DFT results

Q: What does GGA-PBE give for orthorhombic PdPbO2 [Imma] (-0.75% uniaxial strain along [001]) (remark: doubtful)?
A: The density of electronic states g(E) within roughly 0.2 eV on either side of the Fermi level is 0.061 states/eV per atom.

Task: estimate the GGA-PBE result for cubic CdMg2 [Fm-3m].
Answer: density of electronic states g(E) within roughly 0.2 eV on either side of the Fermi level 0.480 states/eV per atom and mean Fermi speed 9.628 10⁵ m/s

Task: estimate the rSCAN result for cubic Au [Im-3m].
Answer: density of electronic states g(E) within roughly 0.2 eV on either side of the Fermi level 0.273 states/eV per atom, mean Fermi speed 14.62 10⁵ m/s, C11 145.2 GPa, C12 155.9 GPa and C44 60.31 GPa

Q: What does WC give for RuCuAl2 [Cmme]?
A: The density of electronic states g(E) within roughly 0.2 eV on either side of the Fermi level is 0.483 states/eV per atom.

Task: estimate the GGA-PBEsol result for monoclinic MoWSi4 [C2/m] (-1.5% uniaxial strain along [001]).
Answer: density of electronic states g(E) within roughly 0.2 eV on either side of the Fermi level 0.091 states/eV per atom, E_strain 3.677 meV per atom and tension-positive uniaxial stress -5.917 GPa

Task: estimate the DFT-LDA result for orthorhombic WZrSi2 [Pmmm] (at 3 GPa).
Answer: density of electronic states g(E) within roughly 0.2 eV on either side of the Fermi level 0.546 states/eV per atom and mean Fermi speed 5.520 10⁵ m/s

Q: What does GGA-PBEsol give for TiTaC2 [R-3m] (+3% biaxial strain in the (0001) plane)?
A: The density of electronic states g(E) within roughly 0.2 eV on either side of the Fermi level is 0.306 states/eV per atom, the mean Fermi speed is 6.354 10⁵ m/s, the E_strain is 34.65 meV per atom and the average in-plane stress (σ_xx + σ_yy)/2 (tensile > 0) is 17.17 GPa.

Task: estimate the GGA-PBEsol result for Be [P63/mmc].
Answer: density of electronic states g(E) within roughly 0.2 eV on either side of the Fermi level 0.058 states/eV per atom